{"formula": "a-MoO3 surface (4.1 OH nm⁻²) representing the native oxide of molybdenum", "case": "reaction [C4H9S]* + MoO2Cl2 → Cl* + [C4H9S]MoO2Cl at a full inhibitor layer of butanethiol (bound by BuSH + OH* → C4H9S* + H2O; 4.1 per nm²), less one molecule per cell,, at a gas pressure of 10 Pa, in a 1.46 nm² simulation cell", "xc": "transition-state theory on HSE06-D3(BJ)//r2SCAN+rVV10", "remark": "not checked against measurements; from a constrained structure, not a true saddle; in the adsorbed product the ligand only bridges to the surface; its electronic state is in doubt; one patch of a glass that a learned potential made; with estimated vibrations", "log10 of the net rate per site in s⁻¹, ignoring competing reactions (250 °C)": -4.5, "log10 of the net rate per site in s⁻¹, ignoring competing reactions (400 °C)": -3.5, "log10 of the net rate per site in s⁻¹, ignoring competing reactions (550 °C)": -2.9}
{"formula": "amorphous WO3 with 4.1 OH per nm² (a model of tungsten's native oxide)", "case": "reaction [C2H3O2]* + Ru(tmm)(CO)3 → [C2H3O2]Ru(tmm)(CO)2* + CO (Ru(tmm)(CO)3 = tricarbonyl(trimethylenemethane)ruthenium) at a full inhibitor layer of acetic acid (bound by AcOH + OH* → C2H3O2* + H2O; 3.4 per nm²), less one molecule per cell,, 1.46 nm² cell, gas at 10 Pa", "xc": "transition-state theory on HSE06-D3(BJ)//r2SCAN+rVV10", "remark": "not checked against measurements; an unconfirmed saddle; one patch of a glass that a learned potential made; with estimated vibrations", "log10 of the net rate per site in s⁻¹, ignoring competing reactions (150 °C)": -16.4, "log10 of the net rate per site in s⁻¹, ignoring competing reactions (250 °C)": -13.4, "log10 of the net rate per site in s⁻¹, ignoring competing reactions (350 °C)": -11.4}